formula  case  method  remark  result
amorphous InGaZnO4  Ga atom (bonded to 4 O; 3.70 Å from the defect) at interstitial H (charge +1; as a hydroxyl; nearest metals In at 2.4 Å, In at 2.6 Å, Ga at 2.9 Å, In at 3.0 Å and Ga at 3.1 Å)  LAK on r2SCAN geometries  such values missed their lab check; a learned potential made the glass  nuclear quadrupole coupling constant C_Q of ⁷¹Ga -11.8 MHz
amorphous Ga-Zn-O with Ga:Zn = 5:1  Ga atom (bonded to 5 O; 3.40 Å from the defect) at interstitial H (charge -1; as H on metal; nearest metals Ga at 1.7 Å, Ga at 2.0 Å, Ga at 2.2 Å, Ga at 2.7 Å and Ga at 2.9 Å)  r²SCAN  such values missed their lab check; a learned potential made the glass; usually not the lowest form at this charge  nuclear quadrupole coupling constant C_Q of ⁷¹Ga 15.1 MHz; η (EFG) 0.66
amorphous In-Ga-Zn oxide (In:Ga:Zn = 1:2:1)  Ga atom (bonded to 5 O; 2.45 Å from the defect) at interstitial H (charge -1; as a hydroxyl; nearest metals Zn at 2.3 Å, Ga at 2.4 Å, Zn at 2.9 Å, In at 2.9 Å and Ga at 3.0 Å)  HSE06 on r2SCAN geometries  such values missed their lab check; a learned potential made the glass; metals trap two of the electrons, and in HSE06 such forms are almost never as stable as charge +1; includes a lasting rearrangement of the glass  nuclear quadrupole coupling constant C_Q of ⁷¹Ga -14.0 MHz
amorphous Ga2O3  Ga atom (bonded to 4 O; to 5 O without the defect; 3.38 Å from the defect) at an O vacancy (charge 0; the missing O was bonded to 4 Ga; nearest metals Ga at 1.4 Å, Ga at 2.0 Å, Ga at 2.1 Å, Ga at 2.2 Å and Ga at 3.4 Å)  LAK on r2SCAN geometries  such values missed their lab check; a learned potential made the glass  nuclear quadrupole coupling constant C_Q of ⁷¹Ga -20.2 MHz
amorphous indium gallium zinc oxide with an atomic ratio of In:Ga:Zn = 1:4:1  Ga atom (bonded to 4 O; 3.08 Å from the defect) at an O vacancy holding one H (charge -1; as H on metal; the missing O was bonded to 1 In and 2 Ga; nearest metals Ga at 1.5 Å, In at 1.6 Å, Ga at 2.3 Å, Ga at 3.3 Å and Zn at 3.6 Å)  LAK on r2SCAN geometries  such values missed their lab check; a learned potential made the glass; metals trap two of the electrons, and in HSE06 such forms are almost never as stable as charge +1  nuclear quadrupole coupling constant C_Q of ⁷¹Ga 20.1 MHz
amorphous indium gallium zinc oxide with an atomic ratio of In:Ga:Zn = 2:1:2  Ga atom (bonded to 4 O; 3.71 Å from the defect) at an O vacancy (charge 0; the missing O was bonded to 3 In; nearest metals In at 1.8 Å, In at 1.9 Å, In at 2.5 Å, In at 3.2 Å and Zn at 3.5 Å)  LAK on r2SCAN geometries  such values missed their lab check; a learned potential made the glass  nuclear quadrupole coupling constant C_Q of ⁷¹Ga -18.1 MHz
amorphous indium gallium zinc oxide with an atomic ratio of In:Ga:Zn = 1:3:6  Ga atom (bonded to 4 O at 1.81 to 1.93 Å), non-defective cell, melt-quench realization 3  HSE06 on r2SCAN geometries  such values missed their lab check; a learned potential made the glass  nuclear quadrupole coupling constant C_Q of ⁷¹Ga 24.2 MHz
amorphous indium gallium zinc oxide with an atomic ratio of In:Ga:Zn = 1:3:2  Ga atom (bonded to 4 O at 1.84 to 1.94 Å), non-defective cell, melt-quench realization 3  r²SCAN  such values missed their lab check; a learned potential made the glass  nuclear quadrupole coupling constant C_Q of ⁷¹Ga 33.0 MHz; η (EFG) 0.17
amorphous In-Ga-O with In:Ga = 2:1  Ga atom (bonded to 5 O; to 6 O without the defect; 2.30 Å from the defect) at an O vacancy (charge 0; the missing O was bonded to 1 In and 2 Ga; nearest metals Ga at 2.0 Å, In at 2.1 Å, Ga at 2.3 Å, In at 2.4 Å and In at 3.2 Å)  HSE06 on r2SCAN geometries  such values missed their lab check; a learned potential made the glass  nuclear quadrupole coupling constant C_Q of ⁷¹Ga -23.8 MHz
amorphous indium gallium zinc oxide with an atomic ratio of In:Ga:Zn = 3:2:1  Ga atom (bonded to 4 O; 2.70 Å from the defect) at interstitial H (charge +1; as a hydroxyl; nearest metals Ga at 2.4 Å, Ga at 2.7 Å, In at 2.8 Å, Ga at 3.1 Å and Ga at 3.4 Å)  LAK on r2SCAN geometries  such values missed their lab check; a learned potential made the glass  nuclear quadrupole coupling constant C_Q of ⁷¹Ga -14.9 MHz
amorphous indium gallium zinc oxide with an atomic ratio of In:Ga:Zn = 1:1:2  Ga atom (bonded to 4 O at 1.79 to 1.89 Å), non-defective cell, melt-quench realization 2  LAK on r2SCAN geometries  such values missed their lab check; a learned potential made the glass; the sign means little, as η is near 1  nuclear quadrupole coupling constant C_Q of ⁷¹Ga -16.7 MHz
amorphous indium gallium zinc oxide with an atomic ratio of In:Ga:Zn = 3:1:2  Ga atom (bonded to 5 O at 1.81 to 2.06 Å), non-defective cell, melt-quench realization 7  r2SCAN with semicore states  such values missed their lab check; a learned potential made the glass  nuclear quadrupole coupling constant C_Q of ⁷¹Ga -14.1 MHz